We ran r2SCAN on BeCdGe2P4 in I-4 and found that its bulk over shear modulus is 1.59, its longitudinal sound speed is 6.06 km/s, its transverse sound speed is 3.55 km/s, its mean sound speed is 3.93 km/s, its Debye temperature is 432 K and its minimum lattice thermal conductivity is 1.0 W/(m K). When Au2BaGe2 in P4/nmm, tetragonal is calculated with r2SCAN (remark: metallic, and in good metals electrons carry most of the heat), the bulk over shear modulus is 2.40, the longitudinal sound speed is 3.42 km/s, the transverse sound speed is 1.77 km/s, the mean sound speed is 1.98 km/s, the Debye temperature is 208 K and the minimum lattice thermal conductivity is 0.48 W/(m K). We ran r2SCAN on ScPd6Au in P4/mmm (remark: metallic, and in good metals electrons carry most of the heat) and found that its bulk over shear modulus is 3.29, its longitudinal sound speed is 4.49 km/s, its transverse sound speed is 2.09 km/s, its mean sound speed is 2.35 km/s, its Debye temperature is 280 K and its minimum lattice thermal conductivity is 0.77 W/(m K). When Zr3Te4 in C2/m, monoclinic is calculated with r²SCAN+rVV10 (remark: metallic, and in good metals electrons carry most of the heat), the bulk over shear modulus is 1.76, the longitudinal sound speed is 4.10 km/s, the transverse sound speed is 2.33 km/s, the mean sound speed is 2.59 km/s, the Debye temperature is 257 K and the minimum lattice thermal conductivity is 0.54 W/(m K). We ran r2SCAN on Sn3TiO8 in Immm, orthorhombic and found that its bulk over shear modulus is 2.11, its longitudinal sound speed is 7.44 km/s, its transverse sound speed is 4.01 km/s, its mean sound speed is 4.48 km/s, its Debye temperature is 587 K and its minimum lattice thermal conductivity is 1.7 W/(m K). When Zn5Sr2Si3 in P4mm, tetragonal is calculated with r2SCAN (remark: metallic, and in good metals electrons carry most of the heat), the bulk over shear modulus is 1.39, the longitudinal sound speed is 5.17 km/s, the transverse sound speed is 3.13 km/s, the mean sound speed is 3.46 km/s, the Debye temperature is 386 K and the minimum lattice thermal conductivity is 0.89 W/(m K). We ran r²SCAN+rVV10 on Pd3NiSe8 in C2/m, monoclinic (remark: metallic, and in good metals electrons carry most of the heat) and found that its bulk over shear modulus is 2.28, its longitudinal sound speed is 3.72 km/s, its transverse sound speed is 1.96 km/s, its mean sound speed is 2.19 km/s, its Debye temperature is 242 K and its minimum lattice thermal conductivity is 0.59 W/(m K). When ZnPdIrTi in I-4m2, tetragonal is calculated with r2SCAN (remark: metallic, and in good metals electrons carry most of the heat), the bulk over shear modulus is 2.54, the longitudinal sound speed is 5.16 km/s, the transverse sound speed is 2.62 km/s, the mean sound speed is 2.94 km/s, the Debye temperature is 361 K and the minimum lattice thermal conductivity is 0.98 W/(m K). When Ru3W in Imm2, orthorhombic is calculated with r2SCAN (remark: metallic, and in good metals electrons carry most of the heat), the bulk over shear modulus is 1.89, the longitudinal sound speed is 6.28 km/s, the transverse sound speed is 3.49 km/s, the mean sound speed is 3.89 km/s, the Debye temperature is 480 K and the minimum lattice thermal conductivity is 1.3 W/(m K). We ran r²SCAN+rVV10 on MgSrBaAsP in Cmc21, orthorhombic and found that its bulk over shear modulus is 1.57, its longitudinal sound speed is 4.49 km/s, its transverse sound speed is 2.64 km/s, its mean sound speed is 2.92 km/s, its Debye temperature is 282 K and its minimum lattice thermal conductivity is 0.57 W/(m K). When C10H8F3NO in P-1, triclinic is calculated with r²SCAN+rVV10, the bulk over shear modulus is 2.47, the longitudinal sound speed is 3.33 km/s, the transverse sound speed is 1.71 km/s, the mean sound speed is 1.91 km/s, the Debye temperature is 271 K and the minimum lattice thermal conductivity is 0.85 W/(m K). We ran r²SCAN+U on Mn2P3O10 in P-1 and found that its bulk over shear modulus is 2.22, its longitudinal sound speed is 5.21 km/s, its transverse sound speed is 2.76 km/s, its mean sound speed is 3.09 km/s, its Debye temperature is 370 K and its minimum lattice thermal conductivity is 0.97 W/(m K). When AlZn2Cu in Pmmn, orthorhombic is calculated with r2SCAN (remark: metallic, and in good metals electrons carry most of the heat), the bulk over shear modulus is 1.91, the longitudinal sound speed is 5.19 km/s, the transverse sound speed is 2.88 km/s, the mean sound speed is 3.21 km/s, the Debye temperature is 401 K and the minimum lattice thermal conductivity is 1.1 W/(m K). When La4Pd3Ge in Pmm2 is calculated with r2SCAN (remark: metallic, and in good metals electrons carry most of the heat), the bulk over shear modulus is 3.67, the longitudinal sound speed is 3.52 km/s, the transverse sound speed is 1.57 km/s, the mean sound speed is 1.78 km/s, the Debye temperature is 178 K and the minimum lattice thermal conductivity is 0.42 W/(m K). We ran r2SCAN on V4GeC2As in P-6m2 (remark: metallic, and in good metals electrons carry most of the heat) and found that its bulk over shear modulus is 1.93, its longitudinal sound speed is 7.21 km/s, its transverse sound speed is 3.99 km/s, its mean sound speed is 4.45 km/s, its Debye temperature is 582 K and its minimum lattice thermal conductivity is 1.6 W/(m K). We ran r2SCAN on AlLa6Ge2 in Immm, orthorhombic (remark: metallic, and in good metals electrons carry most of the heat) and found that its bulk over shear modulus is 1.66, its longitudinal sound speed is 3.53 km/s, its transverse sound speed is 2.04 km/s, its mean sound speed is 2.26 km/s, its Debye temperature is 214 K and its minimum lattice thermal conductivity is 0.43 W/(m K). When UCd2O5 in C2/c, monoclinic is calculated with r2SCAN, the bulk over shear modulus is 4.42, the longitudinal sound speed is 4.37 km/s, the transverse sound speed is 1.82 km/s, the mean sound speed is 2.06 km/s, the Debye temperature is 251 K and the minimum lattice thermal conductivity is 0.75 W/(m K). We ran r²SCAN+rVV10 on Bi2CaTe4 in R-3m, rhombohedral and found that its bulk over shear modulus is 1.67, its longitudinal sound speed is 2.90 km/s, its transverse sound speed is 1.67 km/s, its mean sound speed is 1.86 km/s, its Debye temperature is 170 K and its minimum lattice thermal conductivity is 0.33 W/(m K). We ran r²SCAN+rVV10 on C15H17N3O in P-1, triclinic and found that its bulk over shear modulus is 2.88, its longitudinal sound speed is 3.75 km/s, its transverse sound speed is 1.83 km/s, its mean sound speed is 2.05 km/s, its Debye temperature is 298 K and its minimum lattice thermal conductivity is 0.98 W/(m K). We ran r2SCAN on Y4Se3S in Cmmm (remark: metallic, and in good metals electrons carry most of the heat) and found that its bulk over shear modulus is 2.11, its longitudinal sound speed is 4.98 km/s, its transverse sound speed is 2.68 km/s, its mean sound speed is 2.99 km/s, its Debye temperature is 312 K and its minimum lattice thermal conductivity is 0.71 W/(m K). When Ba2LaIr3O12 in R-3m is calculated with r2SCAN (remark: metallic, and in good metals electrons carry most of the heat), the bulk over shear modulus is 2.26, the longitudinal sound speed is 4.81 km/s, the transverse sound speed is 2.54 km/s, the mean sound speed is 2.84 km/s, the Debye temperature is 351 K and the minimum lattice thermal conductivity is 0.95 W/(m K). We ran r2SCAN on Al6PdRhSr2 in R-3m, rhombohedral (remark: metallic, and in good metals electrons carry most of the heat) and found that its bulk over shear modulus is 1.70, its longitudinal sound speed is 5.77 km/s, its transverse sound speed is 3.31 km/s, its mean sound speed is 3.68 km/s, its Debye temperature is 394 K and its minimum lattice thermal conductivity is 0.89 W/(m K). When Sr3Ni4Ga4 in I-43m is calculated with r2SCAN (remark: metallic, and in good metals electrons carry most of the heat), the bulk over shear modulus is 1.90, the longitudinal sound speed is 4.60 km/s, the transverse sound speed is 2.56 km/s, the mean sound speed is 2.85 km/s, the Debye temperature is 316 K and the minimum lattice thermal conductivity is 0.75 W/(m K). We ran r2SCAN on Mg13Ir in C2/m (remark: metallic, and in good metals electrons carry most of the heat) and found that its bulk over shear modulus is 1.56, its longitudinal sound speed is 5.61 km/s, its transverse sound speed is 3.29 km/s, its mean sound speed is 3.65 km/s, its Debye temperature is 394 K and its minimum lattice thermal conductivity is 0.89 W/(m K).